rhombohedral PbSiP<sub>2</sub> in #160 by PBE0 => calculated minimum direct band gap 1.966 eV
monoclinic Zn<sub>2</sub>GeSiN<sub>4</sub> in #4 by revTPSS => calculated minimum direct band gap 2.732 eV